At the PET-OMat-S (machine-learned potential) level, Ag7Ga2 (P-3m1) shows a formation energy per atom of -0.01 eV atom⁻¹.
According to PET-OMat-S (machine-learned potential), LiCuAg3Zn4 (Imm2) (+1% biaxial strain in the (010) plane) has a strain energy of 1.197 meV per atom and an average in-plane normal stress (+ tensile, − compressive) of 1.253 GPa.